Calculated properties

Formula; Space group; System; Theory; Result
GaN (gallium nitride); -; O_{N}–Be_{Ga} center; HSE06; total magnetic moment in charge state 0 0 μ_B
KSc2F7; Cmmm; neutral K vacancy, K-rich; r²SCAN; formation energy 7.74 eV
orthorhombic indium molybdate (010); -; top layer 4 O, then Mo and 2 Mo, from the bulk band edges; r²SCAN; electron affinity χ 5.61 eV
orthorhombic In2Sr5P6 (010); Pbam; top layer P, then Sr, In and P, from the bulk band edges; r²SCAN+rVV10; electron affinity χ 3.11 eV
monoclinic Ti2TeSe6 (20-1); C2/m; top layer 3 Se, then Ti2Te; r²SCAN+rVV10; outward relaxation of surface Se atoms relative to the slab center 0.01 angstrom
monoclinic Ga2Ca3P4; C2/c; Ca_{Ga} center; r²SCAN with HSE06 band edges; "acceptor ionization energy (0/-) 0.01 eV; E_CBM - E(0/-) 1.67 eV"
Ni1.5Rh0.5Ge; Pnma; random substitutional alloy; r²SCAN; average volume per atom 12.3 Å3/atom
monoclinic C9H7NO4Zn; C2/c; V_{N} center, chemical potentials set by the host's decomposition products; r²SCAN+rVV10 with HSE06 band edges; "ΔE_f(q = +1) with the Fermi energy at the VBM 1.53 eV; ΔE_f(q = 0) with the Fermi energy at the VBM 2.22 eV; ΔE_f(q = -1) with the Fermi energy at the VBM 5.32 eV"